We ran CCSD(T) with measured sublimation enthalpies on the reaction MoOCl4(g) + 3 H2(g) → Mo(s) + 4 HCl(g) + H2O(g) and found that its ΔH_r at 298 K is -0.89 eV.

When the reaction IrF6(g) + 2 NH3(g) → Ir(s) + N2(g) + 6 HF(g) is calculated with ωB97M(2) with measured sublimation enthalpies (remark: the same calculation in ωB97M-V missed its lab check), the ΔH_r at 298 K is -6.04 eV.

When the reaction RhCl(CO)2(g) → Rh(s) + 1/2 Cl2(g) + 2 CO(g) is calculated with ωB97M-V with measured sublimation enthalpies (remark: this method missed its lab check), the ΔH_r at 298 K is 0.20 eV.

When the reaction Ru(EtCp)2(g) + 14 HCOOH(g) → Ru(s) + 28 CO(g) + 23 H2(g) is calculated with CCSD(T) with measured sublimation enthalpies, the ΔH_r at 298 K is 21.12 eV.